{"formula": "monoclinic Al6Ga2P7Sb", "sg": "Cm, No. 8", "xc": "PBE", "electron band mass [m₀]": 0.26}
{"formula": "CsKPt4Se6", "sg": "R3m", "xc": "PBEsol", "electron band mass [m₀]": 0.35}
{"formula": "trigonal MgCd2Zn3S3Se3", "sg": "P31m, No. 157", "xc": "r2SCAN+rVV10", "electron band mass [m₀]": 0.17}
{"formula": "trigonal lanthanum gallium telluride LaGaTe3", "sg": "P3m1, No. 156", "xc": "r2SCAN", "electron band mass [m₀]": 0.44}
{"formula": "AgNaTiO3", "sg": "C2/c", "xc": "AM05", "electron band mass [m₀]": 0.53}
{"formula": "monoclinic Cd4HgZnSe3Te3", "sg": "Cm, No. 8", "xc": "AM05", "remark": "doubtful: the gap is so narrow that the bands may be inverted", "electron band mass [m₀]": 0.04}
{"formula": "orthorhombic Cu2BiSbS4", "sg": "Pmn2_1, No. 31", "xc": "LDA", "electron band mass [m₀]": 0.58}
{"formula": "rhombohedral zinc aluminum chromium sulfide Zn2Al3CrS8", "sg": "R-3m, No. 166", "xc": "PBE", "remark": "doubtful", "electron band mass [m₀]": 0.47}
{"formula": "Hf2ZrS6", "sg": "C2/m", "xc": "vdW-DF-cx", "remark": "doubtful", "electron band mass [m₀]": 0.56}
{"formula": "2H-WSSe", "xc": "PBE+D3(BJ)", "electron band mass [m₀]": 0.47}
{"formula": "Mg3Se2S", "sg": "Cmc21", "xc": "GLLB-SC", "electron band mass [m₀]": 0.26}
{"formula": "tin zinc oxide Sn3ZnO4", "case": "2D sheet", "xc": "r2SCAN", "electron band mass [m₀]": 0.79}
{"formula": "monoclinic cadmium zinc bromide CdZnBr4", "sg": "C2/m, No. 12", "xc": "GLLB-SC", "electron band mass [m₀]": 0.31}
{"formula": "YScAl2Ga2N6", "sg": "Pmm2", "xc": "PBE", "electron band mass [m₀]": 0.34}
{"formula": "monoclinic Na4Se5S", "sg": "Cm, No. 8", "xc": "LDA", "electron band mass [m₀]": 0.31}
{"formula": "monoclinic GeSn2N4", "sg": "P2_1/m, No. 11", "xc": "PBEsol", "electron band mass [m₀]": 0.13}
{"formula": "monoclinic InGaAl2P3As", "sg": "Cm, No. 8", "xc": "r2SCAN", "remark": "doubtful", "electron band mass [m₀]": 0.35}
{"formula": "rhombohedral Sb2SSeTe", "sg": "R3m, No. 160", "xc": "LDA", "electron band mass [m₀]": 0.11}
{"formula": "rhombohedral scandium indium oxide ScInO3", "sg": "R32, No. 155", "xc": "PBEsol", "electron band mass [m₀]": 0.34}
{"formula": "tetragonal BiAsF10", "sg": "P4/m, No. 83", "xc": "PBE+D3(BJ)", "electron band mass [m₀]": 1.18}
{"formula": "orthorhombic scandium indium gallium nitride Sc2InGaN4", "sg": "Pmm2, No. 25", "xc": "mBJ", "electron band mass [m₀]": 0.87}
{"formula": "2H-CdI2", "sg": "P-3m1", "case": "sheet, 2 layers", "xc": "PBE+D3(BJ)", "electron band mass [m₀]": 0.47}
{"formula": "rhombohedral In2Al3P2As3", "sg": "R3m, No. 160", "xc": "PBE+D3(BJ)", "electron band mass [m₀]": 0.36}
{"formula": "monoclinic copper indium aluminum oxide Cu2InAlO4", "sg": "C2/m, No. 12", "xc": "PBE", "electron band mass [m₀]": 0.50}
{"formula": "rhombohedral indium aluminum sulfide InAlS3", "sg": "R32, No. 155", "xc": "PBEsol", "electron band mass [m₀]": 0.14}
{"formula": "monoclinic intermetallic CsK3Ag2Bi2", "sg": "Pm, No. 6", "xc": "PBEsol", "electron band mass [m₀]": 0.17}
{"formula": "monoclinic WMoS2Se2", "sg": "Pm, No. 6", "case": "2D sheet, 2L", "xc": "r2SCAN+D3(BJ)", "electron band mass [m₀]": 0.45}
{"formula": "monoclinic Bi2SeS2", "sg": "Pm, No. 6", "xc": "LDA", "electron band mass [m₀]": 0.16}
{"formula": "orthorhombic sodium lithium carbide NaLi2C3", "sg": "Imm2, No. 44", "xc": "r2SCAN", "electron band mass [m₀]": 0.77}
{"formula": "monoclinic aluminum chloride", "sg": "C2/m, No. 12", "case": "2D sheet, 4L", "xc": "r2SCAN+D3(BJ)", "electron band mass [m₀]": 1.09}
{"formula": "Cs3KSe6", "sg": "Cm", "xc": "PBE", "electron band mass [m₀]": 0.50}
{"formula": "triclinic Sn3Se2S4", "sg": "P-1, No. 2", "xc": "GLLB-SC", "electron band mass [m₀]": 0.41}